Computed values

Q: What does r²SCAN+rVV10 give for the ligand transfer F* + Hhfac → hfac* + HF, which hands hfac to a top Al atom (originally bonded to 2 O and 2 F) on amorphous Al2O3 with 7.2 F per nm² (1.11 nm² cell) (remark: this method missed its lab check on barriers; a lower path may exist; one patch of a glass that a learned potential made; the barrier may be largely the molecule's release from another site; the surface is metastable, as it has a lower form)?
A: The activation energy from the adsorbed state is 1.20 eV, the apparent activation barrier relative to the separated reactants is -0.22 eV and the ETS − E_products(ads) is 0.41 eV.

Q: What does r²SCAN-D4//ωB97X-D3(BJ) give for the reactant complex of the gas-phase oxidative addition RhCp + NH3 → RhH(NH2)Cp (triplet) (remark: not checked against measurements)?
A: The H − H(separated reactants) at 298 K is -119.3 kJ/mol.

Q: What does r²SCAN+rVV10//rev-vdW-DF2 give for SiHI/Mo(321) (remark: the same calculation in rev-vdW-DF2 missed its lab check; some starts fell apart, so it may be short-lived)?
A: The formation energy w.r.t. SiH4(g) + HI(g) + H2(g) is -2.74 eV.

Q: What does r²SCAN+rVV10 give for P-for-S substitution in a freestanding monolayer of GaS (remark: a lower bound, as the guest's own compounds aren't counted; not checked against measurements)?
A: The formation energy of the neutral defect under Ga-rich conditions, with P from black P is 0.63 eV and the formation energy of the neutral defect under S-rich conditions, with P from black P is 2.09 eV.

Q: What does optB88-vdW//rev-vdW-DF2 give for the reaction Ir(MeCp)(chd)(g) + 9/2 CH3CH(CH3)OH(g) → Ir(s) + 9/2 CH3C(CH3)O(g) + 6 C2H4(g) (chd: 1,3-cyclohexadiene) (remark: this method missed its lab check, putting depositions too far uphill)?
A: The reaction energy without zero-point or thermal corrections is 3.42 eV, the free energy of reaction, ΔGr, at 200 °C and a partial pressure of 1 bar for each gas is -1.67 eV, the free energy of reaction, ΔGr, at 300 °C and a partial pressure of 1 bar for each gas is -2.60 eV and the free energy of reaction, ΔGr, at 400 °C and a partial pressure of 1 bar for each gas is -3.53 eV.

Q: What does r²SCAN+rVV10 give for free-standing defect-free graphene with one Rh adatom, at 4% biaxial tensile strain (at the transition state for passing through)?
A: The magnitude of z relative to the sheet midplane is 0.14 Å, the net Bader charge of Rh is 0.60 e, the Hirshfeld atomic spin moment, Rh is 0.38 μ_B, the total magnetic moment is 1 μ_B, the shortest Rh-C distance is 1.92 Å and the sheet deformation energy is 12.12 eV.

Q: What does r²SCAN+rVV10 give for V on Ru(0001) in pseudomorphic registry (remark: this method missed its lab check on wetting)?
A: The formation energy per atom of monolayer 1 relative to the unstrained bulk metal (negative = wetting) is -0.01 eV, the energy per atom to add ML 2, referenced to strain-free bulk metal is -0.10 eV, the energy per atom to add ML 3, referenced to strain-free bulk metal is 0.08 eV, the Δγ for the first monolayer, bulk-metal reference is -0.02 J m⁻², the average energy per atom to desorb the whole first monolayer as free atoms is 4.92 eV and the first-monolayer subsurface energy relative to the surface overlayer, per atom (negative if burial is favoured) is -0.50 eV.

Q: What does r²SCAN+rVV10 give for the etch step *AlF + HCl(g) → *AlF-Cl + H (on 1 N) (HCl splitting its H-Cl bond) on F/H-terminated AlN(10-10) (one F per surface Al, one H per surface N) (0.93 nm² cell) (remark: not checked against measurements; a higher saddle may lie on the way)?
A: The activation energy from the adsorbed state is 2.13 eV, the transition state energy ETS referenced to the free reactants is 1.68 eV and the backward barrier is 1.17 eV.

Task: estimate the r²SCAN ΔSCF on r²SCAN+rVV10 geometries result for a C atom (in C4H12NSi; bonded to 2 H, N and C; one of 2 alike) of the adsorbed product of the step Si-H* + SiH2(NEt2)2 → Si-SiH2(NEt2)* + HNEt2 on H-terminated Si(100)-(2×1) (one H per dimer atom) (coverage 0.85 per nm²) (remark: not checked against measurements; the product may have lower forms).
Answer: core-level C 1s binding-energy shift (relative to C bonded to 2 H, N and C in gaseous SiH2(NEt2)2) -0.66 eV, initial-state part of the C 1s shift (relative to C bonded to 2 H, N and C in gaseous SiH2(NEt2)2) 0.46 eV and final-state (screening) part of the C 1s shift (relative to C bonded to 2 H, N and C in gaseous SiH2(NEt2)2) -1.12 eV

Task: estimate the ωB97M-V//ωB97X-D3(BJ) result for the gas-phase dissociative ionization e⁻ + Hdmamp → (CH3)2NCH2C(CH3)2⁺ (rearranged) + OH + 2 e⁻ (parent molecule: 1-dimethylamino-2-methyl-2-propanol).
Answer: 0 K thermochemical threshold energy 9.45 eV

Task: estimate the DFT-r2SCAN result for Sn replacing Hf adjacent to the O vacancy in baddeleyite-type hafnium dioxide (charge +2, on the O site with 3 Hf at 2.04 to 2.14 Å).
Answer: q_Bader(O) for one atom 3.1 Å from the defect center -1.30 e, q_Bader(O) for one atom 3.2 Å from the defect center -1.34 e, Bader charge of one Hf atom 3.3 Å from the defect center (lower value of the 2 types at that distance) 2.59 e, partial charge q from Bader analysis of one Hf atom 3.3 Å away from the defect center, the higher in signed value of 2 types there 2.66 e, q_Bader(O) for one atom 3.3 Å from the defect center -1.35 e and q_Bader(O) for one atom 3.4 Å from the defect center -1.35 e

Q: What does r²SCAN+rVV10 give for tetragonal (P42/nmc) Hf0.5Zr0.5O2 with Mg on 6.25% of the cation sites and compensating vacancies on 3.12% of the O sites (clamped to the polar phase's (001) plane at -2% biaxial strain, in its own lowest orientation, one quasi-random Hf15Zr15Mg2O62 cell) (remark: the tetragonal cell is distorted, and is tetragonal only on average)?
A: The ECN(O) is 3.4 and the mean O bond length is 2.131 Å.

Q: What does DFT-r2SCAN give for Fe replacing In in monoclinic ordered In0.125Al0.875N (space group Cm, No. 8) (an ordered alloy) (remark: this charge state isn't settled)?
A: The Q_Bader(Fe), q = +2 is 1.56 e.

Task: estimate the r²SCAN+rVV10 result for SiMe3(NEt2) adsorbed on Ru(0001), with a quarter layer of O in hcp hollows (2×2) (coverage 0.99 per nm², intact) (remark: not checked against measurements).
Answer: Ead (negative values indicate attraction to the surface) -1.37 eV

Task: estimate the r²SCAN on HSE06 geometries result for P replacing C adjacent to the C vacancy in 4H-silicon carbide (4H polytype, charge 0, spin 1/2, on the hexagonal site of C and the quasi-cubic site of C, about Cs symmetry, nucleus: P with 4 Si at 2.14 to 2.26 Å, part of the defect, 3.4 Å from the atom with the most spin) (remark: this charge is never the stable one).
Answer: ∫(ρ↑ − ρ↓) dV over the atom's Voronoi cell 0.006 electrons

Task: estimate the optB86b-vdW on r²SCAN geometries result for Al migration by the interstitial mechanism in ZrB2 (space group P6/mmm) (remark: not checked against measurements).
Answer: E_int − E_min, with E_int for the true interstitial and E_min for the lowest-energy form, on a host site 3.62 eV

Q: What does ωB97M-V/SMD//B3LYP-D4 give for the aqueous WO2(OH)-OWO2OH + F⁻ reaction (W–O cleavage, WO3 cluster model) (3 further explicit waters, etchant at 1 mol/L, a path on which the metal first binds the new group) (remark: this method missed its lab check; the change with temperature is unreliable; the metal has fewer neighbors than in many solids, so may react far more easily than its film; the metal may hold too few waters; ωB97M-V's barriers on metals are below measured ones; forms with a further bridge, which can be much lower, were left out)?
A: The Gibbs energy of activation at 80 °C taken as the largest increase from the reactants or any preceding minimum is 39.6 kJ/mol and the common logarithm of the transition-state theory (TST) rate per bond per second in 1 molar etchant at 80 °C is 7.0.

Q: What does scalar-relativistic r²SCAN give for a single gas-phase pair of neutral Na and Ba atoms (lowest electronic state found, head-on collision, by centre-of-mass energy) (remark: not checked against measurements)?
A: The minimum internuclear distance at a collision energy of 1000 eV is 0.525 Å and the minimum internuclear distance at a collision energy of 3000 eV is 0.3517 Å.

Task: estimate the LAK on r²SCAN geometries result for an O atom (bonded to 3 In; 3.79 Å from the defect) at an O vacancy holding one H (charge -1; as H on metal; the missing O was bonded to 3 In; nearest metals In at 1.9 Å, In at 2.0 Å, In at 2.4 Å, In at 2.7 Å and Zn at 4.0 Å) in amorphous In-Zn oxide (In:Zn = 5:1) (remark: such values missed their lab check; a learned potential made the glass; the structure isn't a minimum in HSE06; it may ionize in a larger cell; metals trap two of the electrons, and in HSE06 such forms are almost never as stable as charge +1).
Answer: ¹⁷O quadrupole coupling constant (C_Q) 7.01 MHz

Task: estimate the r²SCAN+rVV10 result for a free-standing (100) slab of tetragonal (P42/nmc) ZrO2 with 8 cation layers (indexed on a 3.6 × 3.6 × 5.2 Å cell, with 1 H2O taken up on each face per 37 Å² cell) (remark: the same calculation in HSE06 missed its lab check; it may have no barrier to the lower form; sensitive to the arrangement of H; only metastable; the k-mesh can miss a band edge).
Answer: bulk-referenced ionization potential (average of the two surfaces) 6.75 eV

Task: estimate the RPBE//rev-vdW-DF2 result for CH3CNCH3 adsorbed on Cu(111) (remark: the same calculation in rev-vdW-DF2 missed its lab check).
Answer: formation energy w.r.t. CH4(g) + NH3(g) + H2(g) 4.63 eV

Q: What does PBE0-D3(BJ)//ωB97X-D3(BJ) give for the gas-phase dissociative ionization e⁻ + Hf(NMe2)(OEt) → Hf(OEt)⁺ + NMe2 + 2 e⁻ (remark: not checked against measurements)?
A: The 0 K thermochemical threshold energy is 9.80 eV.

Q: What does scalar-relativistic MP2 give for a single gas-phase pair of neutral Y and Nb atoms (lowest electronic state found, relative to the separate atoms) (remark: not checked against measurements; less sure, as one determinant describes the pair poorly)?
A: The energy relative to the separated atoms at R = 1.8 Å is 0.755 eV and the energy relative to the separated atoms at R = 2.2 Å is -1.547 eV.

Task: estimate the DFT-r2SCAN result for orthorhombic Al2 Ba1 Si2 (space group Pnma, No. 62) (r2SCAN structure, axes b < a < c) (remark: its Fermi surface is small, so slight doping could change this greatly).
Answer: average carrier speed at the Fermi level 3.78 ×10⁵ m/s

Q: What does DFT-r2SCAN give for a Ga atom (bonded to 6 O; to 5 O without the defect; 2.44 Å from the defect) at interstitial H (charge +1; as a hydroxyl; nearest metals Ga at 2.3 Å, Ga at 2.4 Å, Ga at 2.6 Å, Zn at 2.7 Å and In at 2.7 Å) in amorphous indium gallium zinc oxide with an atomic ratio of In:Ga:Zn = 2:2:1 (remark: such values missed their lab check; a learned potential made the glass)?
A: The ⁷¹Ga C_Q is -9.0 MHz and the asymmetry parameter η of the electric field gradient tensor is 0.28.

Task: estimate the r²SCAN+rVV10 result for polar orthorhombic HfO2 (space group 29) with cation-site Yb at 18.8% and compensating O vacancies on 4.69% of the O sublattice (stress-free, one quasi-random Hf26Yb6O61 cell) (remark: the polar phase is strongly distorted; a more distorted form of the stress-free polar phase is lower).
Answer: mean strain-clamped static permittivity, electronic plus ionic 23.9, static dielectric constant along the long a axis at fixed strain 20.2, static dielectric constant along b at fixed strain 23.8 and static relative permittivity εr along the polar c-axis at constant strain 27.6

Q: What does r²SCAN+rVV10 give for wurtzite ZnO with 25% Li and 25% Al on the cation sublattice (stress-free, one quasi-random Zn24Li12Al12O48 cell)?
A: The ECN(O) is 3.6 and the mean O bond length is 1.885 Å.

Q: What does DFT-HSE06 give for rhombohedral SnP3 (tin triphosphide) (space group R-3m, No. 166) (r2SCAN structure)?
A: The a-axis ρ₀λ figure of merit in the constant-mean-free-path approximation is 33.7 ×10⁻¹⁶ Ω m², the (ρ₀λ)_c, constant mean free path is 19.7 ×10⁻¹⁶ Ω m² and the ratio λ/⟨σ⟩ of mean free path to direction-averaged conductivity (constant λ) is 27.2 ×10⁻¹⁶ Ω m².

Q: What does r²SCAN+rVV10 give for brookite TiO2 with 4 La for Ti and 2 O vacancies in 8 formula units (lowest arrangement found, stress-free, space group P1) (remark: not checked against measurements; the brookite cell is probably only metastable; the brookite cell is partly reconstructed; the brookite cell's phonons weren't tested)?
A: The shortest cell length is 5.602 Å, the intermediate lattice parameter is 6.092 Å, the longest unit-cell edge is 10.341 Å, the unit-cell volume per formula unit (V/Z) is 43.47 Å^3 and the maximum deviation of the atoms from their ideal crystallographic positions is 1.41 Å.

Task: estimate the one-shot HSE06 on r²SCAN+rVV10 orbitals and geometries result for a free-standing (101) film of 8 cation layers cut from non-polar orthorhombic (Pbcn) Hf0.5Zr0.5O2 (indexed on a 4.9 × 5.7 × 5.2 Å cell, Hf and Zr in alternate planes, bare) (remark: this method missed its lab check; it may have no barrier to the lower form; only metastable; the k-mesh can miss a band edge).
Answer: bulk-referenced IP of the surface with the higher vacuum energy 7.96 eV and ionisation potential from the bulk valence band maximum at the lower-vacuum-level face 7.04 eV

Q: What does HISS give for an O vacancy near the nitrided SiO2/4H-SiC interface (polar faces) (2.0 Å into the amorphous SiO2 from interface 1, the Si face, (0001), of 4H-SiC against nitrided SiO2, at a site bonded to 2 Si, Fermi level at the VBM of 4H-SiC, against O2 molecules) (remark: one site in one model; probably a metastable form; not checked against measurements)?
A: The formation energy (q = +2) is 1.86 eV and the formation energy (q = +1) is 5.21 eV.

Q: What does ωB97X-D3(BJ) give for gaseous TaHF2 (name: difluorohydridotantalum) (remark: a ground state's spin is unsure)?
A: The interatomic distance d(Ta-H) is 1.763 Å, the center-to-ligand Ta-F separation is 1.873 Å, the F–Ta–F interatomic angle is 142 ° and the θ_F-Ta-H is 109 °.